Calculated properties

With rev-vdW-DF2, we obtain for the reaction Cu(cyclo[CCHCHCHCH])* → Cu* + cyclo[CCHCHCHCH]* on Al/Cu-terminated θ-CuAl2(101) (remark: this method puts whole depositions too far uphill) a ΔE of reaction with adsorbates at infinite separation of -0.14 eV. With r²SCAN+rVV10//rev-vdW-DF2, we obtain for the reaction Al(Me-amd)* → Al* + Me-amd* on Al/Ru-terminated RuAl(110) (Me-amd: N,N'-dimethylacetamidinate) (remark: this method puts whole depositions too far uphill; the slab's lower magnetic state isn't used) a ΔE of reaction with adsorbates at infinite separation of 0.32 eV. With PBE0-D3(BJ) on r²SCAN+rVV10 geometries, we obtain for the reaction Si-O + H2S → Si-SH + H-O of one molecule with one Si-O bond in organosilicate glass (SiCOH) with CH3/Si = 1 (Si₂₂C₂₂O₃₃H₆₆ model) (a single 1.63 Å bond, picked for its low TS energy, between the attacked Si (bound to 3 O, 1 C) and the leaving O (bound to 2 Si, bond angle 132°)) (remark: the same calculation in r2SCAN+rVV10 missed its lab check on reaction energies; the glass is a bond-switching model) a ΔE_rxn (vs. free molecule + empty glass, negative = favourable) of 0.57 eV. Calculations on the reaction HCHO* → CH2* + O* on Mo(110) precovered with 4.5 N(CH3)2 per nm² (1.12 nm² cell) with r²SCAN+rVV10//rev-vdW-DF2 (remark: not checked against measurements; the layer rearranges into a higher form than its reference, and a lower one may exist) yield a ΔE of reaction with adsorbates at infinite separation of -1.82 eV. Calculations on the reaction Ti(N(CH3)2)2Cl2* + SiH3* → Ti(N(CH3)2)2Cl* + SiH3Cl* on Si/Ti-terminated C54-TiSi2(131) (axes a < b < c) with rev-vdW-DF2 (remark: this method puts whole depositions too far uphill) yield a ΔE of reaction with adsorbates at infinite separation of 0.21 eV. Calculations on the reaction CH2CH* + O* → CH2C* + OH* on Rh(100) with optB88-vdW//rev-vdW-DF2 (remark: not checked against measurements) yield a ΔE of reaction with adsorbates at infinite separation of -0.38 eV. With optB88-vdW//rev-vdW-DF2, we obtain for the reaction Mo(cyclo[CCHCHCHCHCH])(C6H6)* → Mo(C6H6)* + cyclo[CCHCHCHCHCH]* on Mo/Si-terminated tetragonal MoSi2(110) (remark: this method puts whole depositions too far uphill) a ΔE of reaction with adsorbates at infinite separation of 0.16 eV. With optB88-vdW//rev-vdW-DF2, we obtain for the reaction Ni(iPr-dad)2* → Ni(CH3CH(CH3)NCHCHNC(CH3)CH3)(iPr-dad)* + H* on Ni(111) (iPr-dad: 1,4-diisopropyl-1,4-diazabutadiene) (remark: this method puts whole depositions too far uphill; close to its periodic image, so may depend on the cell's size) a ΔE of reaction with adsorbates at infinite separation of -0.72 eV.